As₃Sc₃Sr (space group P6₃/mmc, hexagonal)
functional: DFT-r2SCAN
energy of formation: -1.15 eV/atom

Cu₂MgSiTe₄ (space group C2/m, monoclinic)
functional: r²SCAN+rVV10
energy of formation: -0.19 eV/atom

Mg2AsBr (space group R-3m)
functional: DFT-HSE06
energy of formation: -0.98 eV/atom

HgIn2GeAs4 (space group I-4)
functional: DFT-r2SCAN
energy of formation: -0.17 eV/atom

BaCr₂S₅Sn (space group P-1, triclinic)
functional: DFT-r2SCAN
energy of formation: -1.24 eV/atom

Ba₇Ir₅Ni₅O₃₀Rb₃ (space group R3m, rhombohedral)
functional: DFT-r2SCAN
energy of formation: -1.69 eV/atom

Nb₂O₅Ta (space group Cm, monoclinic)
functional: DFT-r2SCAN
energy of formation: -2.65 eV/atom

In₂MgN₄Sr₂ (space group P4/mmm, tetragonal)
functional: DFT-r2SCAN
energy of formation: -0.30 eV/atom

Cu₃Ni₂Pd₄ (space group I4/mmm, tetragonal)
functional: DFT-r2SCAN
energy of formation: -0.06 eV/atom

N₆Nb₃V₂ (space group P6₃/mcm, hexagonal)
functional: DFT-PBEsol
energy of formation: -1.18 eV/atom

MgMoO (space group P2₁/m, monoclinic)
functional: DFT-r2SCAN
energy of formation: -1.91 eV/atom

NaSi₂W (space group P4/nmm, tetragonal)
functional: DFT-r2SCAN
energy of formation: -0.20 eV/atom